When a (110)-oriented slab of ScAu (thickness of about 14 Å, with substitution of the outermost Sc by Li) is calculated with HSE06, the vacuum work function is 3.49 eV.
When a (001) film of BaMg2Au (about 13 Å thick (on the ordered crystal's own axes)) is calculated with SG4, the vacuum work function is 3.12 eV.
We ran PBEsol on a (110)-oriented surface of ZrAgAl in I4mm (10.7 Å thick film) and found that its vacuum work function is 4.06 eV.
When a (10-11)-oriented surface of Ca3Sn in P6_3/mmc (8.2 Å thick film) is calculated with r²SCAN, the vacuum work function is 3.10 eV.
When the (11-20) surface of Ni3Fe in R-3m (3.7 Å film) is calculated with r²SCAN, the vacuum work function is 4.15 eV.
When a neutral As-on-S antisite (next to 2 As and 1 In) in a sheet of InAsS3 (20-atom cell) is calculated with LDA (remark: doubtful), the vacuum work function is 5.75 eV.
When the (001) surface of YP5 in P21/m (15.5 Å film) is calculated with r²SCAN+rVV10, the vacuum work function is 3.90 eV.
We ran r²SCAN on a (110)-oriented surface of HfPdNi in I4mm (4.6 Å thick film) and found that its vacuum work function is 4.10 eV.
We ran HISS on a (100) film of HfPtPd2 (about 10 Å thick ({110} on the underlying tetragonal axes), with Ag for the outermost Pd) (remark: doubtful: this k-mesh is coarse for a metal) and found that its vacuum work function is 4.30 eV.
We ran PBEsol on a (010)-oriented surface of dicopper trioxide in Fdd2 (11.9 Å thick film) and found that its vacuum work function is 6.70 eV.
When a (100)-oriented surface of Pd2NiF8 in C2/m (13.4 Å thick film) is calculated with SOGGA (remark: not the ground state; doubtful: the run may have ended in a false, metastable or unconverged electronic or spin state), the vacuum work function is 6.72 eV.
When a (100)-oriented surface of Hf3Si in I4/mmm (6.2 Å thick film) is calculated with SCAN+rVV10, the vacuum work function is 4.05 eV.
When a (11-20)-oriented surface of ScHfN2 in R-3m (9.5 Å thick film) is calculated with HSE06, the vacuum work function is 2.72 eV.
We ran r²SCAN on a (010)-oriented surface of MgNiIn in Pnma (4.3 Å thick film) and found that its vacuum work function is 3.78 eV.
We ran r²SCAN on a (110)-oriented surface of Hf2VZn in P4/mmm (6.9 Å thick film) (remark: doubtful) and found that its vacuum work function is 4.14 eV.
We ran r²SCAN on the (10-10) surface of Sc2InN in P63/mmc (8.4 Å film) and found that its vacuum work function is 3.51 eV.